| Formula | System | Functional | Remark | Isotropic 14N hyperfine parameter at the most spin-polarized atom in charge state +1 [MHz] |
|---|---|---|---|---|
| Ga substituting for Al near the interface of Al2O3 on Al0.25Ga0.75N(0001) | amorphous Al2O3 on Al0.25Ga0.75N(000-1) (N face), interface no. 2, 1.2 Å from the interface into the Al2O3, nearest neighbours 1 N + 4 O | hybrid DFT (HSE06) | one site in one model; this method missed its lab check | 29.9 |